First-principles data

DFT-LDA predicts that Ca2SiTe4 [Cmmm, No. 65] has a D(E) averaged from about 0.4 eV below to about 0.4 eV above EF of 0.332 states/eV per atom.